DFT results

With r²SCAN on HSE06 geometries, we obtain for O substituting for N next to P substituting for Si in beta-Si3N4 (space group No. 176) (charge +1, spin 1/2, on the N site with 3 Si at a mean 1.73 Å, about Cs symmetry, nucleus: N with 1 P at 1.65 Å and 2 Si at 1.78 Å, 1.65 Å from the atom with the most spin) (remark: this charge is never the stable one; in a test radical the isotropic part was over 25% off the all-electron value) an isotropic ¹⁴N hyperfine coupling a of 10.9 MHz and an axial ¹⁴N hyperfine coupling b (A∥ = a + 2b) of 7.98 MHz.